DFT results

We ran GGA-PBEsol on B8 Cr1 Mn1 (C2/m) ((001) biaxial strain, ε = +0.5%) and found that its lattice constant a is 7.181 Å, its lattice constant b is 2.893 Å, its lattice constant c is 7.118 Å, its density is 4.393 g/cm³, its mean distance to the nearest neighbour is 1.788 Å and its shortest distance from B to its first shell of neighbours is 1.716 Å.
When a sheet of HfZrSiGeTe8 (on the lattice of HfTiSiGeTe8) is calculated with GGA-PBE (remark: doubtful), the electron affinity is 3.98 eV.
When Ca1 Li1 Sb1 (P4/nmm) ((001) biaxial strain, ε = +1%) is calculated with GGA-PBEsol, the strain normal to the (001) plane is -1.018 %.
We ran GGA-PBEsol on O6 Pb2 Sc1 Ta1 (Amm2) and found that its formation energy is -2.41 eV per atom.